MnSnO4 [Cmmm]; r2SCAN+U; vibrational contribution to the entropy at 50 K: 3.0 J/(mol K)
O1-nickel dioxide (NiO2) [P-3m1, No. 164]; r2SCAN+U+rVV10; vibrational contribution to the entropy at 50 K: 1.5 J/(mol K)
La2Ti2O5Se2 [C2/m, No. 12]; r2SCAN meta-GGA; vibrational contribution to the entropy at 50 K: 22 J/(mol K); vibrational contribution to the entropy at 100 K: 78 J/(mol K); vibrational contribution to the entropy at 200 K: 189 J/(mol K); vibrational contribution to the entropy at 298 K: 275 J/(mol K); vibrational contribution to the entropy at 600 K: 449 J/(mol K); vibrational contribution to the entropy at 1000 K: 584 J/(mol K)
Y2Ti2O5S2 [I4/mmm]; r2SCAN meta-GGA; vibrational contribution to the entropy at 50 K: 10 J/(mol K)
LiAlAs2O7 [C2, No. 5]; r2SCAN meta-GGA; vibrational contribution to the entropy at 50 K: 8 J/(mol K)
Sc6Al2N [Fm-3m]; r2SCAN meta-GGA; vibrational contribution to the entropy at 50 K: 11.7 J/(mol K); vibrational contribution to the entropy at 100 K: 59.4 J/(mol K); vibrational contribution to the entropy at 200 K: 162.0 J/(mol K); vibrational contribution to the entropy at 298 K: 237.6 J/(mol K); vibrational contribution to the entropy at 600 K: 386.1 J/(mol K); vibrational contribution to the entropy at 1000 K: 498.6 J/(mol K)
AlOCl [Pmmn]; r2SCAN+rVV10; vibrational contribution to the entropy at 50 K: 2.4 J/(mol K)
serrabrancaite (MnPO4·H2O); r2SCAN+U; vibrational contribution to the entropy at 50 K: 5.4 J/(mol K)